Simulation summary

formula & case & theory & remark & result \\
\hline
bare amorphous InGaZnO4 & surface O atom (bonded to Ga, Zn and In, and to Zr of the adsorbate; 1.7 Å below the adsorbate-free surface's top heavy atom) beside intact adsorbed ZrCl4, coverage 0.86 per nm² & r2SCAN+rVV10 & one small patch, and a learned potential made the glass & bonded O–Ga distance 1.92 Å; bonded O–Zn distance 2.00 Å; bonded O–In distance 2.40 Å; length of the O-Zr bond to the adsorbed species 2.25 Å \\
PF on Mo(110) & - & optB88-vdW//rev-vdW-DF2 & the same calculation in rev-vdW-DF2 missed its lab check; some starts fell apart, so it may be short-lived & formation energy relative to HF(g), PH$_3$(g) and H$_2$(g) -2.64 eV \\